First-principles data

At the r2SCAN level, B₆Ga (space group R-3m) shows a bulk modulus B of 154 GPa.
According to r2SCAN, Nb₂SbTi₄W (space group I4/mmm) has a shear modulus of elasticity of 38 GPa and a Young's modulus of 106 GPa.
According to r2SCAN, L10 FeNi (space group P4/mmm) has a formation energy per atom of -0.1 eV/atom.
According to HSE06, As₃In₄P (space group P-43m) has a calculated minimum direct energy gap of 0.65 eV.
At the r2SCAN+rVV10 level, N₂₄NaSi₁₂TiW₅ (space group Pm) shows a bulk modulus B of 105 GPa.
According to r2SCAN, the Mo₂ScTc₂Ti₂ (10-17) surface (space group R-3m) has a work function Φ of 4.5 eV.
At the r2SCAN level, B₆₄CrHf₁₅Mg₁₅Na (space group P6/mmm) shows a formation energy per atom of -0.6 eV/atom.
According to r2SCAN+rVV10, F₃NU (space group R-3c) has a bulk modulus B of 96 GPa.
According to RPBE, the Nd₇O₄Se₈V (010) surface (space group Pbam) has a RPBE ΔE_ads(*C) of 5.05 eV.
At the r2SCAN+rVV10 level, AgKLa₂Te₄ (space group P2₁/c) shows a magnetization M of 0.0 μB per atom.
According to HSE06, Ga₂MgN₄Sn (space group I-42m) has a calculated minimum direct energy gap of 2.44 eV, a calculated electronic band gap Eg with SOC included of 2.43 eV, a density of 5.61 g/cm3 and an energy above the convex hull of competing phases of 46 meV/atom.
At the r2SCAN level, Gd16Cu15BO48 (space group C2/m) (remark: the magnetic order is undecided) shows a highest magnetic moment on any atom of 6.89 μ_B, a saturation magnetization of 0.73 T and an absolute spin polarisation at the Fermi level of 27 %.
At the r2SCAN level, C₄Hf₃Sc (space group C2/m) shows a density of 10.41 g/cm3, a cohesive energy (E_coh) of 7.62 eV/atom and an electronic density of states at the Fermi level N(EF) of 0.277 per eV per atom.
According to r2SCAN, Cu₂Pt₆Zn (space group P-31m) has a magnetization M of 0.0 μB per atom.
At the r2SCAN+U level, Ni3Mn3(AsO4)4 (space group R32) shows a shear modulus of elasticity of 58 GPa and a Young's modulus of 153 GPa.
According to r2SCAN+rVV10, Cl₈K₂Mg₃ (space group R-3m) has a density of 2.14 g/cm3 and a cohesive energy (E_coh) of 3.62 eV/atom.